Within DFT-LDA, HfMo3N4 (P-3m1) is found to have an average DOS within approximately ±0.2 eV of the Fermi level of 0.374 states/eV per atom.